{"formula": "Rh5GeSi2", "sg": "Pbam, orthorhombic", "xc": "r2SCAN meta-GGA", "interband ε_2 averaged over 800–2500 nm": 36}